Computed values

- [Ni(NH₃)₅(H₂O)]2+ in water, octahedral, triplet: B3LYP-D4/C-PCM with 12 explicit outer waters average Ni–N(NH₃) bond distance 2.142 Å, mean Ni–O(aqua) distance 2.150 Å, number of H-bonds donated to outer-shell waters 3, number of hydrogen bonds accepted from outer-sphere water molecules 1